Simulation summary

[Mn(C₆H₄O₂)(H₂O)₄] in water (octahedral, sextet, ligand bound by 2 phenolic O; ligand, in any protonation state: catecholate) was studied in B3LYP-D4/C-PCM with 12 explicit outer waters, where its mean bond length from Mn to the ligand's phenolic O equals 2.152 Å, its mean Mn–O(water) bond distance equals 2.251 Å, its number of solute–H···OH₂ hydrogen bonds to the outer waters equals 7 and its number of solute–outer water hydrogen bonds with the solute as acceptor equals 5.